Calculated properties

[SevenNet-l3i5 (machine-learned potential)] LaYO3 (space group R32), (10-10) surface, 3.5 Å film: surface energy = 0.6 J/m²
[MS2] (11-20) 2H-Si0.5Ge0.5 surface, hydrogen-terminated film, 7.9 Å thick: ionization energy = 5.0 eV
[PBEsol] Ni4TiSiO8 (space group F-43m), Sb substituting for Ni, 1 in 8: mean distance from the doped site to its 6 nearest neighbours = 2.239 Å, change in volume per atom = 5.908 %
[PBE+D3(BJ)] GaAlSb2 (space group R3m), neutral Ga-on-Al antisite, 28-atom cell, from the pure elements (remark: doubtful: it includes the strain energy of another functional's geometry): formation energy = 0.0 eV